Simulation summary

1. SiCl2 on a C54 TiSi2(131) surface terminated by both Si and Ti atoms (indexed with a < b < c): detailed balance with unit sticking on r2SCAN+rVV10//rev-vdW-DF2 (remark: the same calculation in rev-vdW-DF2 missed its lab check on binding energies; some starts fell apart, so it may be short-lived) log10 of the desorption rate constant in s⁻¹ (200 °C) -23.0, log10 of the desorption rate constant in s⁻¹ (300 °C) -16.0, log10 of the desorption rate constant in s⁻¹ (400 °C) -11.1
2. SiCl3N(CH3)2 on the Mo/Si-terminated (110) surface of tetragonal MoSi2: detailed balance with unit sticking on rev-vdW-DF2 (remark: this method missed its lab check on binding energies) log10 of the desorption rate constant in s⁻¹ (200 °C) 0.7, log10 of the desorption rate constant in s⁻¹ (300 °C) 3.7, log10 of the desorption rate constant in s⁻¹ (400 °C) 5.8
3. RuO3 adsorbed on Ru(10-15): detailed balance with unit sticking on RPBE//rev-vdW-DF2 (remark: the same calculation in rev-vdW-DF2 missed its lab check on binding energies) log10 of the desorption rate constant in s⁻¹ (200 °C) -32.3, log10 of the desorption rate constant in s⁻¹ (300 °C) -23.5, log10 of the desorption rate constant in s⁻¹ (400 °C) -17.3
4. BH2OH adsorbed on Mo(110): detailed balance with unit sticking on r2SCAN+rVV10//rev-vdW-DF2 (remark: the same calculation in rev-vdW-DF2 missed its lab check on binding energies) log10 of the desorption rate constant in s⁻¹ (200 °C) -7.9, log10 of the desorption rate constant in s⁻¹ (300 °C) -3.5, log10 of the desorption rate constant in s⁻¹ (400 °C) -0.4